Simulation summary

| crystal | system | method | remark | result |
|---|---|---|---|---|
| 0.25 ML O(hcp)/Ru(0001)-(2×2) | Cl atom (bonded to 3 Ru of the surface) of reacted SiH2Cl2 (split into ClHSi (on O and Ru), H (on Ru) and Cl (on Ru)), adsorption density 0.99 nm⁻² | PBEsol ΔSCF on r2SCAN+rVV10 geometries | its lab check passed, but had no case like this; other products may be lower | core-level Cl 2p3/2 binding energy (from the Fermi level, calibrated to one measured line) 198.68 eV |
| hydroxylated alpha-phase Al₂O₃ (0001) with 15.3 × 10¹⁴ bridging OH groups per cm² | Cl atom (in Cl2P; bonded to P; accepting an H bond from O; one of 2 alike) of reacted PCl3 (split into Cl2P (on O) and HCl (with H from the slab, with no bond to the surface)), adsorption density 0.73 nm⁻² | PBEsol ΔSCF on r2SCAN+rVV10 geometries | its lab check passed, but had no case like this; other products may be lower | core-level Cl 2p3/2 binding energy (from the vacuum level of the adsorbate-free surface, calibrated to one measured line) 203.58 eV |
| bare a-InGaZnO₄ surface | Cl atom (bonded to Ga of the surface) of reacted SiH2Cl2 (split into ClH2Si (on O and Zn) and Cl (on Ga)), adsorption density 0.86 nm⁻² | r2SCAN ΔSCF on r2SCAN+rVV10 geometries | its lab check passed, but had no case like this; one small patch, and a learned potential made the glass; other products may be lower | core-level Cl 2p3/2 binding energy (from the vacuum level of the adsorbate-free surface, calibrated to one measured line) 204.73 eV |
| amorphous HfO2 with 6.7 OH per nm² | Cl atom (bonded to Si, and to Hf of the surface) of intact adsorbed SiCl4, coverage 0.84 per nm² | r2SCAN ΔSCF on r2SCAN+rVV10 geometries | its lab check passed, but had no case like this; one small patch, and a learned potential made the glass; at best metastable, as a reacted form is lower | core-level Cl 2p3/2 binding energy (from the vacuum level of the adsorbate-free surface, calibrated to one measured line) 203.11 eV |
| silicon (100) surface (2×1) whose dimers each carry one hydrogen atom and one OH group, with all the groups on the same side of the row | Cl atom (bonded to Zr; one of 4 alike) of intact adsorbed ZrCl4, adsorption density 0.85 nm⁻² | HSE06 ΔSCF on r2SCAN+rVV10 geometries | its lab check passed, but had no case like this | core-level Cl 2p3/2 binding energy (from the vacuum level of the adsorbate-free surface, calibrated to one measured line) 202.74 eV |
| α-cristobalite SiO2(101) with 4.9 single silanols per nm² | Cl atom (in Cl2HfO; bonded to Hf; accepting an H bond from O; one of 2 alike) of the adsorbed product of the step O-HfCl3* + O → O-HfOCl2* + Cl (earlier: HfCl4 binds at O-H and loses Cl as HCl), coverage 0.61 per nm² | PBEsol ΔSCF on r2SCAN+rVV10 geometries | its lab check passed, but had no case like this; the product may have lower forms | core-level Cl 2p3/2 binding energy (from the vacuum level of the adsorbate-free surface, calibrated to one measured line) 205.03 eV |
| bare (111) face of Cu₂O | Cl atom (in Cl3Hf; bonded to Hf) of the adsorbed product of the step HfCl4 → HfCl3* + Cl*, adsorption density 0.81 nm⁻² | PBEsol ΔSCF on r2SCAN+rVV10 geometries | its lab check passed, but had no case like this; another termination may be more stable; the surface is metastable, as it has a lower form; the product may have lower forms; less sure, as electrons probably drifted into a level that the hole pulls down | core-level Cl 2p3/2 binding energy (from the vacuum level of the adsorbate-free surface, calibrated to one measured line) 203.55 eV |
| Mo(110), with half a layer of O in threefold hollows (2×1) | Cl atom (bonded to 3 Mo of the surface) of reacted HCl (split into Cl (on Mo) and H (on Mo)), coverage 0.89 per nm² | RPBE ΔSCF on r2SCAN+rVV10 geometries | other products may be lower | core-level Cl 2p3/2 binding energy (from the Fermi level, calibrated to one measured line) 198.93 eV |
| β-Si₃N₄(0001) surface with 6.0 NH₂ and 6.0 NH groups per nm² | Cl atom (bonded to Si; one of 2 alike) of intact adsorbed SiCl2, adsorption density 0.67 nm⁻² | HSE06 ΔSCF on r2SCAN+rVV10 geometries | its lab check passed, but had no case like this; at best metastable, as a reacted form is lower | core-level Cl 2p3/2 binding energy (from the vacuum level of the adsorbate-free surface, calibrated to one measured line) 202.61 eV |
| bare Ir(111) | Cl atom (bonded to 3 Ir of the surface) of reacted ClF3 (split into Cl (on Ir) and 3 × F (on Ir)), coverage 0.98 per nm² | PBEsol ΔSCF on r2SCAN+rVV10 geometries | its lab check passed, but had no case like this; other products may be lower | core-level Cl 2p3/2 binding energy (from the Fermi level, calibrated to one measured line) 198.91 eV |
| bare (111)-oriented copper surface | Cl atom (bonded to 3 Cu of the surface) of the adsorbed product of the step HfCl4 → HfCl3* + Cl*, adsorption density 1.14 nm⁻² | PBEsol ΔSCF on r2SCAN+rVV10 geometries | its lab check passed, but had no case like this; the product may have lower forms | core-level Cl 2p3/2 binding energy (from the Fermi level, calibrated to one measured line) 198.39 eV |